DFT results

When Li2BeSnSe4 in I-4 is calculated with HSE06, the calculated minimum direct band gap is 2.891 eV and the hole eff. mass (directional harmonic avg.) is 0.533 m0.
When Ca6Mg2CN in P4/mmm is calculated with HSE06, the density of states within about 0.2 eV of the Fermi energy is 0.660 states/eV per atom.
When In2Al2P3Sb in R3m is calculated with MS-B86bl, the density of states within about 0.2 eV of the Fermi energy is 0.055 states/eV per atom.
When UPd2Si2 in #139 (+1.2% biaxial strain in the (001) plane) is calculated with MS1, the density of states within about 0.4 eV of the Fermi energy is 1.377 states/eV per atom, the highest spin magnetic moment among all atomic sites is 2.095 μB, the energy relative to the unstrained structure is 3.080 meV atom⁻¹ and the ⟨σ_∥⟩ (tension positive) is 2.198 GPa. In the lab, unstrained UPd2Si2 (ThCr2Si2 type, I4/mmm) shows an ordered moment of 2 μB (for U).
When Hf2NbSnS8 in #10 is calculated with rVV10, the frequency of the lowest Γ-point optical mode (negative values denote imaginary frequencies) is 37.20 cm⁻¹.
We ran PBEsol on IrInS4 in #10 (on the lattice of IrAuS4) and found that its compression modulus is 50 GPa.
We ran HSE06 on Ag4CuCl5 in #160 (+1.6% biaxial strain in the (0001) plane) and found that its calculated energy gap is 2.10 eV.
When O in R-3m (at 1.5 GPa) is calculated with CHGNet 0.3.0+D3(BJ) (machine-learned potential), the volume per atom is 16.5 Å³ per atom.